First-principles data

BF3 adsorbed on chlorinated rutile TiO2(110), with 2.6 terminal Cl and 2.6 bridging Cl per nm², coverage 0.87 per nm², intact / r²SCAN+rVV10 / shortest F(adsorbate)-Ti(surface) bond length 2.08 angstrom / shortest B(adsorbate)-O(surface) bond length 1.52 angstrom / largest B-F bond length change upon adsorption 0.140 angstrom